Within HSE06-D3(BJ)//r2SCAN+rVV10, the etch reaction ScF3(s) + HBr(g) → ScF2Br(g) + HF(g) of bulk ScF3 in Pm-3m (remark: only r2SCAN+rVV10 has a lab check's verdict) is found to have an energy of the overall reaction per atom removed of 3.70 eV. The etch reaction MgF2(s) + HI(g) → MgFI(g) + HF(g) of periodic bulk crystal of MgF$_{2}$ in P42/mnm was studied in ωB97M-V//r2SCAN+rVV10 (remark: only r2SCAN+rVV10 has a lab check's verdict), where its energy of the overall reaction per atom removed equals 3.89 eV. The reaction Hf* + 4 F* + SiCl4(g) → Hf vacancy + HfF3Cl(g) + SiFCl3(g) at a top Hf atom (originally bonded to already come out onto the surface, 6.3 Å from its site, and has 6 F) on fluorinated ($\bar{1}$11) facet of m-HfO$_{2}$ carrying 18.3 F per square nanometre (with surface reconstruction, 1.31 nm² surface cell) was studied in ωB97M-V//r2SCAN+rVV10 (remark: r2SCAN+rVV10 missed its lab check on which materials etch; the surface has many rebuilt forms, and lower ones may exist; the surface is metastable, as it has a lower form), where its energy of the overall reaction per atom removed equals 2.60 eV. Within rev-vdW-DF2//r2SCAN+rVV10, the reaction Al* + 3 F* + Si(CH3)3(OCH3)(g) → Al vacancy + AlF2(OCH3)(g) + SiF(CH3)3(g) at a top Al atom (originally bonded to 4 F and 2 O) on AlOF in amorphous form (with surface reconstruction, 1.39 nm² surface cell) (remark: r2SCAN+rVV10 missed its lab check on which materials etch; one site of one small amorphous model) is found to have an energy of the overall reaction per atom removed of 4.63 eV. Within HSE06-D3(BJ)//r2SCAN+rVV10, the reaction Al* + 3 F* + SiCl4(g) → Al vacancy + AlF2Cl(g) + SiFCl3(g) at a top Al atom (originally bonded to 5 F) on AlF$_{3}$ in amorphous form (periodic surface cell, 1.39 nm² in area) (remark: r2SCAN+rVV10 missed its lab check on which materials etch; one site of one small amorphous model) is found to have an energy of the overall reaction per atom removed of 3.65 eV. The reaction Hf* + 4 F* + 2 Si(CH3)3(OCH3)(g) → Hf vacancy + HfF2(OCH3)2(g) + 2 SiF(CH3)3(g) at a top Hf atom (originally bonded to 6 F) on (100) HfF$_{4}$ surface (periodic surface cell, 1.52 nm² in area) was studied in RPBE//r2SCAN+rVV10 (remark: r2SCAN+rVV10 missed its lab check on which materials etch), where its energy of the overall reaction per atom removed equals 0.49 eV. Within r2SCAN+rVV10, the etch reaction MgCl2(s) + 2 NMe3(g) → MgCl2(NMe3)2(g) of periodic bulk crystal of MgCl$_{2}$ in R-3m is found to have an energy of the overall reaction per atom removed of 0.02 eV. Within rev-vdW-DF2//r2SCAN+rVV10, the etch reaction CuCl2(s) + C2H6(g) → CuCl(C2H5)(g) + HCl(g) of periodic bulk crystal of CuCl$_{2}$ in C2/m (remark: only r2SCAN+rVV10 has a lab check's verdict) is found to have an energy of the overall reaction per atom removed of 2.85 eV. The reaction Al* + 3 H(Me2amd)(g) → Al vacancy holding 3 H + Al(Me2amd)3(g) (Me2amd = N,N'-dimethylacetamidinate) at a top Al atom (originally bonded to 3 O) on bare α-Al2O3(0001) (1.37 nm² cell) was studied in rev-vdW-DF2//r2SCAN+rVV10 (remark: r2SCAN+rVV10 missed its lab check on which materials etch), where its energy of the overall reaction per atom removed equals -0.98 eV. Within RPBE//r2SCAN+rVV10, the reaction Ga* + 3 F* + THF(g) → Ga vacancy + GaF3(THF)(g) at a top Ga atom (originally bonded to 3 F and 2 O) on fluorinated β-Ga$_{2}$O$_{3}$(010) with 11.6 F/nm² (periodic surface cell, 1.37 nm² in area) (remark: not checked against measurements; the surface is metastable, as it has a lower form) is found to have an energy of the overall reaction per atom removed of 1.33 eV. The reaction Ga* + 3 F* + Si(CH3)3(OCH3)(g) → Ga vacancy + GaF2(OCH3)(g) + SiF(CH3)3(g) at a top Ga atom (originally bonded to 5 F) on GaF$_{3}$(01$\bar{1}$2) surface at its five-coordinated site (periodic surface cell, 2.01 nm² in area) was studied in r2SCAN+rVV10 (remark: this method missed its lab check on which materials etch), where its energy of the overall reaction per atom removed equals 4.42 eV. Within ωB97M-V//r2SCAN+rVV10, the reaction Co* + 2 Cl* + 2 H(Me2amd)(g) → Co vacancy + Co(Me2amd)2(g) + 2 HCl(g) (Me2amd = N,N'-dimethylacetamidinate) at a top Co atom (originally bonded to 5 Cl) on (10$\bar{1}$4) CoCl$_{2}$ surface (periodic surface cell, 1.49 nm² in area) (remark: r2SCAN+rVV10 missed its lab check on which materials etch; another spin state is close in energy) is found to have an energy of the overall reaction per atom removed of 4.07 eV. The reaction Hf* + 4 F* + 3 CH4(g) → Hf vacancy + HfF(CH3)3(g) + 3 HF(g) at a top Hf atom (originally bonded to 6 F) on amorphous HfOF2 (1.39 nm² cell) was studied in RPBE//r2SCAN+rVV10 (remark: r2SCAN+rVV10 missed its lab check on which materials etch; one site of one small amorphous model), where its energy of the overall reaction per atom removed equals 7.78 eV. Within r2SCAN+rVV10, the reaction Hf* + 4 F* + 2 CH3OH(g) → Hf vacancy + HfF2(OCH3)2(g) + 2 HF(g) at a top Hf atom (originally bonded to 6 F) on HfF$_{4}$ in amorphous form (periodic surface cell, 1.39 nm² in area) (remark: this method missed its lab check on which materials etch; one site of one small amorphous model) is found to have an energy of the overall reaction per atom removed of 3.80 eV. Within rev-vdW-DF2//r2SCAN+rVV10, the reaction In* + 3 F* + pyridine(g) → In vacancy + InF3(py)(g) (py = pyridine) at a top In atom (originally bonded to 3 O and 3 F) on F-terminated bixbyite In$_{2}$O$_{3}$(111) (3.4 F nm⁻²) (periodic surface cell, 1.78 nm² in area) (remark: not checked against measurements) is found to have an energy of the overall reaction per atom removed of 4.02 eV. The reaction Hf* + 4 F* + 4 Hacac(g) → Hf vacancy + Hf(acac)4(g) + 4 HF(g) at a top Hf atom (originally bonded to already come out onto the surface, 6.3 Å from its site, and has 6 F) on fluorinated monoclinic HfO2(-111), with 18.3 F per nm² (in a rebuilt form of the surface, 1.31 nm² cell) was studied in ωB97M-V//r2SCAN+rVV10 (remark: r2SCAN+rVV10 missed its lab check on which materials etch; the surface has many rebuilt forms, and lower ones may exist; the surface is metastable, as it has a lower form), where its energy of the overall reaction per atom removed equals 2.50 eV. The reaction Zr* + 4 F* + CO(g) → Zr vacancy + ZrF4(CO)(g) at a top Zr atom (originally bonded to already come out onto the surface, 6.4 Å from its site, and has 6 F) on fluorinated ($\bar{1}$11) facet of m-ZrO$_{2}$ carrying 18.0 F per square nanometre (with surface reconstruction, 1.33 nm² surface cell) was studied in r2SCAN+rVV10 (remark: not checked against measurements; the surface has many rebuilt forms, and lower ones may exist; the surface is metastable, as it has a lower form), where its energy of the overall reaction per atom removed equals 2.19 eV. The reaction Li* + F* + 2 PMe3(g) → Li vacancy + LiF(PMe3)2(g) at a top Li atom (originally bonded to 5 F) on (100) LiF surface (periodic surface cell, 1.18 nm² in area) was studied in ωB97M-V//r2SCAN+rVV10 (remark: not checked against measurements), where its energy of the overall reaction per atom removed equals 2.75 eV. Within RPBE//r2SCAN+rVV10, the reaction In* + 3 F* + H2(g) → In vacancy + InHF2(g) + HF(g) at a top In atom (originally bonded to 6 F) on (01$\bar{1}$2) InF$_{3}$ surface (periodic surface cell, 1.17 nm² in area) (remark: r2SCAN+rVV10 missed its lab check on which materials etch) is found to have an energy of the overall reaction per atom removed of 3.37 eV. Within HSE06-D3(BJ)//r2SCAN+rVV10, the etch reaction SnO2(s) + 4 Hacac(g) → Sn(acac)4(g) + 2 H2O(g) of bulk SnO2 in P42/mnm (remark: only r2SCAN+rVV10 has a lab check's verdict) is found to have an energy of the overall reaction per atom removed of 1.51 eV. The etch reaction LaF3(s) + 2 CO(g) → LaF3(CO)2(g) of periodic bulk crystal of LaF$_{3}$ in P-3c1 was studied in RPBE//r2SCAN+rVV10 (remark: only r2SCAN+rVV10 has a lab check's verdict), where its energy of the overall reaction per atom removed equals 2.01 eV. Within r2SCAN+rVV10, the reaction Zn* + 2 F* + Sn(acac)2(g) → Zn vacancy + ZnF(acac)(g) + SnF(acac)(g) at a top Zn atom (originally bonded to 5 F) on (110) ZnF$_{2}$ surface (periodic surface cell, 1.65 nm² in area) (remark: this method missed its lab check on which materials etch) is found to have an energy of the overall reaction per atom removed of 3.26 eV. The reaction Y* + 3 F* + 3 C2H6(g) → Y vacancy + Y(C2H5)3(g) + 3 HF(g) at a top Y atom (originally bonded to 8 F) on (010) YF$_{3}$ surface (periodic surface cell, 1.66 nm² in area) was studied in RPBE//r2SCAN+rVV10 (remark: r2SCAN+rVV10 missed its lab check on which materials etch), where its energy of the overall reaction per atom removed equals 11.78 eV. Within rev-vdW-DF2//r2SCAN+rVV10, the etch reaction ZnCl2(s) + HCOOH(g) → ZnCl(HCOO)(g) + HCl(g) of periodic bulk crystal of ZnCl$_{2}$ in Pna21 (remark: only r2SCAN+rVV10 has a lab check's verdict) is found to have an energy of the overall reaction per atom removed of 1.79 eV. Within RPBE//r2SCAN+rVV10, the etch reaction NiCl2(s) + SMe2(g) → NiCl2(SMe2)(g) of periodic bulk crystal of NiCl$_{2}$ in R-3m (remark: only r2SCAN+rVV10 has a lab check's verdict) is found to have an energy of the overall reaction per atom removed of 0.14 eV. Within RPBE//r2SCAN+rVV10, the reaction Zr* + 4 F* + 4 HCl(g) → Zr vacancy + ZrCl4(g) + 4 HF(g) at a top Zr atom (originally bonded to 6 F) on ZrF$_{4}$ in amorphous form (periodic surface cell, 1.39 nm² in area) (remark: r2SCAN+rVV10 missed its lab check on which materials etch; one site of one small amorphous model) is found to have an energy of the overall reaction per atom removed of 2.30 eV.